{"compound": "As3 Na13 Sc2", "space_group": "P-3m1", "method": "r2SCAN meta-GGA", "magnetic moment [μB per atom]": 0.00}
{"compound": "Zr", "space_group": "R-3m", "system": "(11-23) surface", "lab value": "Zr (P63/mmc): work function 4 eV (polycrystal, preferred literature value)", "method": "r2SCAN+D4", "work function [eV]": 3.27}